DFT (PBEsol) gives Sc3CoC4 [Immm] a total magnetic moment per atom of 0.0 μB/atom.